formula; space group; case; method; result
Cu15AgGa4; P4/mmm; (115)-oriented surface; r2SCAN; "r2SCAN-calculated hydrogen adsorption energy ΔE_H -0.347 eV; r²SCAN adsorption energy of CO -0.94 eV; r2SCAN adsorption energy of H relative to that of CO 0.60 eV"
Cu2SnSeS2; Cmc21; -; r2SCAN; E_form -0.39 eV atom⁻¹
chalcopyrite CaGeN2; -; (101)-oriented surface; r2SCAN+rVV10; surface energy per unit area 1.80 J/m²
Co3Pd5; P4/mmm; -; r2SCAN; "elongation of the equilibrium crystal habit 1; equilibrium crystal shape (ECS) flatness 1.17; Wulff-shape surface energy Σγ_hkl A_hkl/ΣA_hkl 1.642 J/m²; E_f of a 5 nm nanoparticle 0.178 eV atom⁻¹; sphericity of the Wulff shape 0.94"
LaMnC; P42/nnm; -; r2SCAN+rVV10; E_form -0.18 eV atom⁻¹
PmSe; Fm-3m; -; r2SCAN; "elongation of the equilibrium crystal habit 1; equilibrium crystal shape (ECS) flatness 1; Wulff-shape surface energy Σγ_hkl A_hkl/ΣA_hkl 0.50 J/m²; E_f of a 5 nm nanoparticle -1.984 eV atom⁻¹"
NbCoRu; I4mm; -; r2SCAN; "theoretical density 9.69 g/cm3; E_hull (compound itself excluded from the hull) 120 meV atom⁻¹; cohesive energy per atom 5.90 eV atom⁻¹; total density of states (TDOS) at EF 0.60 per eV per atom"
RbBiTe2; R-3m; -; HSE06; "calculated Eg^dir 1.85 eV; calculated Eg (with SOC) 0.81 eV"
NaCaYF6; P3; -; HSE06; calculated Eg^dir 9.97 eV
Heusler LiNi2Sn; -; (311)-oriented surface, no spin; r2SCAN; work function Φ 4.13 eV
Ba2CaO3; P-3m1; -; rev-vdW-DF2; total magnetic moment per atom 0.00 Bohr magnetons per atom
AuIn31Sn16S16; P1; -; r2SCAN+rVV10; E_form -0.27 eV atom⁻¹